Computed values

formula; case; theory; remark; shortest Rh–O separation, defect charge -3 [Å]; Rh off-site displacement, q = -3 [Å]
normal spinel Al2MgO4; rhodium at the aluminum position; DD-RSH-CAM; this charge state isn't settled; 2.15; 0.44